Simulation summary

transition-state theory on r2SCAN+rVV10 gives the reaction SiH3CH3(g) → SiH2CH3* + H* (dissociative adsorption) at the two atoms of the upper terrace's last dimer (bare Si and bare Si) on H-covered Si(001)-(2×1) with rebonded SB step edges, apart from the reacting sites (4.73 nm² cell) (remark: this method missed its lab check on barriers) a log10 of the rate constant in s⁻¹ from the adsorbed state at 800 °C of 11.2.
PBEsol ΔSCF on r2SCAN+rVV10 geometries gives a surface Ru atom (bonded to H and 9 Ru; 1.2 Å below the adsorbate-free surface's top heavy atom) beside the adsorbed product of the step Hf(NMe2)4 → Hf(NMe2)3* + NMe2* on Ru(0001)-(2×2) with 0.25 ML of O in hcp sites (coverage 0.99 per nm²) (remark: its lab check passed, but had no case like this; the product may have lower forms) a Ru 3d5/2 core-level binding energy (CLBE, Fermi-level reference, aligned to one measured peak) of 279.56 eV and a ruthenium 3d5/2 core-electron binding energy shift (ΔCEBE) from the same level in the substrate of -0.43 eV.